{"formula": "cubic HfN (hafnium(III) nitride)", "sg": "Fm-3m", "case": "F_i, most stable site, F next to 4 Hf and 4 N", "xc": "DFT (r2SCAN)", "closest F-Hf contact [Å]": 2.07, "closest F-N contact [Å]": 2.20, "F offset from the nearest ideal N position [Å]": 1.95}